## monoclinic ZrO2 (space group P21/c), Os_{Zr} defect, charge-state-specific ground-state geometry
DFT-r2SCAN results
remark: the supercell may bias an open shell's anisotropy; not checked against measurements
strain derivative of the defect formation energy, dE_f/dε, for biaxial tension in the (001) plane, q = +1, EF at the VBM: 142 meV/%
formation energy strain slope, uniaxial tension ∥ [100], q = +1, EF − E_VBM = 0: 37 meV/%

## HfCl4 adsorbed on bare Cu(110), coverage 0.93 per nm², intact
vdW-DF2 results
shortest Hf-Cu bond length between adsorbate and surface: 2.85 Å

## amorphous indium gallium zinc oxide with an atomic ratio of In:Ga:Zn = 4:2:3, 12 O atoms (those within 4 Å of the defect) at an O vacancy (charge 0; the missing O was bonded to 1 In and 2 Ga; nearest metals Ga at 1.5 Å, In at 1.7 Å, Ga at 2.9 Å, In at 3.0 Å and Zn at 3.2 Å)
DFT-r2SCAN results
remark: not checked against measurements; a learned potential made the glass
mean initial-state O 1s core-level shift (CLS) in binding energy vs. the same atoms without the defect: -0.12 eV

## rutile TiO2 supercell (8 formula units) with 2 Sc and 1 W substituting for Ti atoms, lowest-energy config. found, stress = 0, s.g. Imm2
r2SCAN+rVV10 results
remark: not checked against measurements
effective coordination number of Sc: 5.9
maximum atomic displacement of Sc relative to its ideal position: 0.09 Å
mean tungsten–ligand distance: 1.898 Å
minimum bond length around W: 1.822 Å
effective coordination number of W: 5.6
maximum atomic displacement of W relative to its ideal position: 0.13 Å